Ca2Ni3O8 [C2/m, #12] by r2SCAN+U + spin-orbit coupling (remark: The undoped crystal's own electrons and holes change the coefficient by 10 μV/K or more up to 10¹⁹ per cm³ at 900 K, and the second set's often at heavier doping and lower temperature too. Those values hang on the gap, and on giving electrons and holes the same relaxation time. HSE06 gives these bands a gap of 2.47 eV) → Seebeck coefficient S of the undoped material at 600 K -253 μV K⁻¹, Seebeck coefficient S of the undoped material at 900 K -218 μV K⁻¹